First-principles data

Si(111) with one Cl on each top Si atom, etch step (*Si)2SiCl2 + HCl(g) → (*Si)SiCl3 + *SiH (HCl breaking the Si-Si back bond; once the site has reacted with 1 HCl), periodic surface cell, 1.15 nm² in area
functional: transition-state theory on RPBE//r²SCAN+rVV10
remark: r2SCAN+rVV10 missed its lab check on barriers; includes the strain of a crowded layer
log10 of the rate of crossing the barrier in s⁻¹ (from the gas at 1 Torr, per free site, 25 °C): -49.0
log10 of the rate of crossing the barrier in s⁻¹ (from the gas at 1 Torr, per free site, 250 °C): -26.7
log10 of the rate of crossing the barrier in s⁻¹ (from the gas at 1 Torr, per free site, 600 °C): -14.7